Computed values

With rev-vdW-DF2, we obtain for the reaction H$_{2}$O* + I* → HI* + OH* on the Mo(111) surface a d(O–H) at the transition state for the bond being cleaved of 2.47 angstrom, a forming H-I bond distance at the TS of 1.67 angstrom, an imaginary frequency of the transition state (magnitude, rigid slab) of 97 cm^-1, a q$_{ads}$(TS), net Bader charge of -0.64 e and a zero-point vibrational energy correction to the forward reaction barrier of -0.14 eV. Calculations on the reaction CH3CH2OH* → CH3CH2O* + H* on Ir(111) precovered with 11.6 F per nm² (1.03 nm² cell) with rev-vdW-DF2 yield a d(O–H) at the transition state for the bond being cleaved of 1.44 angstrom, an imaginary frequency of the transition state (magnitude, rigid slab) of 1106 cm^-1, a q$_{ads}$(TS), net Bader charge of 0.17 e and a zero-point vibrational energy correction to the forward reaction barrier of -0.22 eV. With rev-vdW-DF2, we obtain for the reaction CH2OH* → HCHO* + H* on Al-terminated Al3Ta(110) a d(O–H) at the transition state for the bond being cleaved of 1.33 angstrom, an imaginary frequency of the transition state (magnitude, rigid slab) of 1256 cm^-1, a q$_{ads}$(TS), net Bader charge of -1.39 e and a zero-point vibrational energy correction to the forward reaction barrier of -0.17 eV. Calculations on the reaction H$_{2}$O* + I* → HI* + OH* on the Al/Sc-terminated Al$_{3}$Sc(111) surface with rev-vdW-DF2 yield a d(O–H) at the transition state for the bond being cleaved of 1.69 angstrom, a forming H-I bond distance at the TS of 1.72 angstrom, an imaginary frequency of the transition state (magnitude, rigid slab) of 60 cm^-1, a q$_{ads}$(TS), net Bader charge of -0.87 e and a zero-point vibrational energy correction to the forward reaction barrier of -0.12 eV. Calculations on CH$_{2}$OH* dissociation into HCHO* and H* on the Si-terminated C49-TiSi$_{2}$(021) surface (a < c < b) with rev-vdW-DF2 yield a d(O–H) at the transition state for the bond being cleaved of 1.37 angstrom, an imaginary frequency of the transition state (magnitude, rigid slab) of 1306 cm^-1, a q$_{ads}$(TS), net Bader charge of -1.08 e and a zero-point vibrational energy correction to the forward reaction barrier of -0.21 eV. Calculations on H$_{2}$O_ads → OH_ads + H_ads on silicon-terminated NbSi$_{2}$(10-12) with rev-vdW-DF2 (remark: a lower path, on which other bonds change too, may exist) yield a d(O–H) at the transition state for the bond being cleaved of 1.24 angstrom, an imaginary frequency of the transition state (magnitude, rigid slab) of 1217 cm^-1, a q$_{ads}$(TS), net Bader charge of -0.43 e and a zero-point vibrational energy correction to the forward reaction barrier of -0.18 eV. Calculations on the reaction H$_{2}$O* + Cl* → HCl* + OH* on Si-terminated Mo$_{3}$Si(110) with rev-vdW-DF2 yield a d(O–H) at the transition state for the bond being cleaved of 3.56 angstrom, a forming H-Cl bond distance at the TS of 1.31 angstrom, an imaginary frequency of the transition state (magnitude, rigid slab) of 124 cm^-1, a q$_{ads}$(TS), net Bader charge of -0.81 e and a zero-point vibrational energy correction to the forward reaction barrier of -0.13 eV. With rev-vdW-DF2, we obtain for the reaction CH2C(CH2)OH* → CH2C(CH2)O* + H* on Cu(111) a d(O–H) at the transition state for the bond being cleaved of 1.48 angstrom, an imaginary frequency of the transition state (magnitude, rigid slab) of 1103 cm^-1, a q$_{ads}$(TS), net Bader charge of -0.56 e and a zero-point vibrational energy correction to the forward reaction barrier of -0.21 eV. With rev-vdW-DF2, we obtain for hydrogenation of the surface acac ligand to Hacac* by CH$_{3}$CH$_{2}$OH*, leaving CH$_{3}$CH$_{2}$O*, on Rh(111) (Hacac: acetylacetone (enol), acac: acetylacetonate) a d(O–H) at the transition state for the bond being cleaved of 1.41 angstrom, a forming O-H bond distance at the TS of 1.09 angstrom, an imaginary frequency of the transition state (magnitude, rigid slab) of 45 cm^-1, a q$_{ads}$(TS), net Bader charge of -0.80 e and a zero-point vibrational energy correction to the forward reaction barrier of -0.10 eV. Calculations on the reaction H$_{2}$O* + Cl* → HCl* + OH* on the Co/Si-terminated CoSi$_{2}$(110) surface with rev-vdW-DF2 yield a d(O–H) at the transition state for the bond being cleaved of 1.88 angstrom, a forming H-Cl bond distance at the TS of 1.32 angstrom, an imaginary frequency of the transition state (magnitude, rigid slab) of 83 cm^-1, a q$_{ads}$(TS), net Bader charge of -0.77 e and a zero-point vibrational energy correction to the forward reaction barrier of -0.09 eV. With rev-vdW-DF2, we obtain for the MoSi$_{2}$(10-11) surface reaction COOH* → CO$_{2}$* + H* (hexagonal crystal structure, Si-terminated slab) a d(O–H) at the transition state for the bond being cleaved of 1.41 angstrom, an imaginary frequency of the transition state (magnitude, rigid slab) of 1150 cm^-1, a q$_{ads}$(TS), net Bader charge of -1.29 e and a zero-point vibrational energy correction to the forward reaction barrier of -0.21 eV. Calculations on Mo(NH$_{2}$)(OH)* dissociation to MoO(NH$_{2}$)* and H* on the Mo/N termination of β-Mo$_{2}$N(001) with rev-vdW-DF2 yield a d(O–H) at the transition state for the bond being cleaved of 1.31 angstrom, an imaginary frequency of the transition state (magnitude, rigid slab) of 1485 cm^-1, a q$_{ads}$(TS), net Bader charge of -0.61 e and a zero-point vibrational energy correction to the forward reaction barrier of -0.18 eV. With rev-vdW-DF2, we obtain for the reaction Ru(OH)* → RuO* + H* on Al-terminated RuAl(100) a d(O–H) at the transition state for the bond being cleaved of 1.36 angstrom, an imaginary frequency of the transition state (magnitude, rigid slab) of 1369 cm^-1, a q$_{ads}$(TS), net Bader charge of -2.36 e and a zero-point vibrational energy correction to the forward reaction barrier of -0.13 eV. Calculations on the reaction H2O* + O* → 2 OH* on Si-terminated PtSi(011) (axes b < a < c) with rev-vdW-DF2 yield a d(O–H) at the transition state for the bond being cleaved of 1.05 angstrom, a forming H-O bond distance at the TS of 1.49 angstrom, an imaginary frequency of the transition state (magnitude, rigid slab) of 95 cm^-1, a q$_{ads}$(TS), net Bader charge of -1.38 e and a zero-point vibrational energy correction to the forward reaction barrier of -0.05 eV. With rev-vdW-DF2, we obtain for the reaction CH$_{3}$CH$_{2}$OH* + Cl* → CH$_{3}$CH$_{2}$O* + HCl* on the Ni(111) surface a d(O–H) at the transition state for the bond being cleaved of 2.02 angstrom, a forming H-Cl bond distance at the TS of 1.32 angstrom, an imaginary frequency of the transition state (magnitude, rigid slab) of 51 cm^-1, a q$_{ads}$(TS), net Bader charge of -0.54 e and a zero-point vibrational energy correction to the forward reaction barrier of -0.12 eV. With rev-vdW-DF2, we obtain for the elementary step H$_{2}$O* + * → OH* + H* on Ru(10-15) a d(O–H) at the transition state for the bond being cleaved of 1.33 angstrom, an imaginary frequency of the transition state (magnitude, rigid slab) of 1314 cm^-1, a q$_{ads}$(TS), net Bader charge of -0.33 e and a zero-point vibrational energy correction to the forward reaction barrier of -0.21 eV.